Simulation summary

TaB2 (space group P6/mmm), added Be atom, having taken the site of one B, which it pushed off; DFT (r2SCAN); magnetic moment of Be 0 μB; relaxation volume 14.0 Å³; shortest Be-B distance 1.88 Å